Computed values

crystal  space group  case  method  result
Gd₂GeO₅  Pnma  evaluated at temperature T = 300 K  DFT-r2SCAN  ω at 50% κ_ph accumulation 45 cm^-1; ω at 90% κ_ph accumulation 127 cm^-1
Heusler Cu₂ZrAl  Fm3̄m  -  DFT-r2SCAN  superconducting gap parameter Δ 0.021 meV; λ_L 42 nm; coherence length ξ 5500 nm; Sommerfeld constant γ including the electron-phonon factor (1 + λ) 4.0 mJ/(K² mol of formula units); total DOS at the Fermi level (both spins) 0.31 per eV per atom; plasma frequency 5.5 eV